DFT results

Formula; Space group; Case; Functional; Remark; Result
monoclinic AlGa2PO7; Cm, monoclinic; -; r2SCAN+D3(BJ); -; "mean electronic relative permittivity 3.056; long-wavelength refractive index (mean over directions) 1.748"
tetragonal Rb2TaSBr5; I4mm, tetragonal; on the lattice of Cs2TaSBr5; r²SCAN; -; "mean electronic relative permittivity 3.239; long-wavelength refractive index (mean over directions) 1.800; birefringence (extraordinary less ordinary index) 0.003"
tetragonal Sr2SH2; I4/mmm, tetragonal; -; LDA; -; "mean electronic relative permittivity 4.865; long-wavelength refractive index (mean over directions) 2.206; birefringence (extraordinary less ordinary index) 0.033"
monoclinic Mg2Ge2PSb3; C2, monoclinic; -; r²SCAN; doubtful; "mean electronic relative permittivity 12.34; long-wavelength refractive index (mean over directions) 3.513"